Computed values

compound; symmetry; case; method; remark; result
AlBaCuSi2; #119; (100) surface, t_film = 8.7 Å; optB86b-vdW; -; density of states within about 0.2 eV of the Fermi level 0.345 states/eV per atom
CuMg4Rh3; #139; -; DFT (PBEsol); -; "density of states within about 0.2 eV of the Fermi level 0.348 states/eV per atom; shear modulus (Hill average) 57.08 GPa; Young's modulus (Hill average) 146.8 GPa; elastic constant C11 206.3 GPa; elastic constant C12 46.16 GPa; elastic constant C13 90.51 GPa"
CrIr2Pd; #166; (11-20) surface, t_film = 13.4 Å; DFT (PBEsol); -; density of states within about 0.2 eV of the Fermi level 1.033 states/eV per atom
AlPd2ScSr; #119; (100) surface, t_film = 6.4 Å; r²SCAN+D3(BJ)-ATM; -; density of states within about 0.2 eV of the Fermi level 0.692 states/eV per atom
Sc4Pd5Ag; P4/mmm; (110) surface, 9.3 Å film; r2SCAN meta-GGA; doubtful; density of states within about 0.2 eV of the Fermi level 0.491 states/eV per atom
CuGe2Hf; #129; (101) surface, t_film = 6.9 Å; DFT-LDA; -; density of states within about 0.2 eV of the Fermi level 0.642 states/eV per atom
TaAsTe; Immm; (100) surface, 3.6 Å film; MGGAC; -; density of states within about 0.2 eV of the Fermi level 0.697 states/eV per atom
IrPt2; #164; -; r2SCAN meta-GGA; -; "density of states within about 0.2 eV of the Fermi level 1.428 states/eV per atom; mean Fermi velocity 4.098 10⁵ m/s"
AlCaCuZn; #160; (11-20) surface, t_film = 8.5 Å; r2SCAN meta-GGA; -; density of states within about 0.2 eV of the Fermi level 0.457 states/eV per atom
AuPt2; #139; (100) surface, t_film = 7.0 Å; r2SCAN meta-GGA; -; density of states within about 0.2 eV of the Fermi level 1.012 states/eV per atom
As3Y2Zr; #139; (100) surface, t_film = 8.0 Å; r2SCAN meta-GGA; -; density of states within about 0.2 eV of the Fermi level 0.332 states/eV per atom
AgNiSc2; #123; (110) surface, t_film = 4.5 Å; DFT (PBEsol); -; density of states within about 0.2 eV of the Fermi level 0.978 states/eV per atom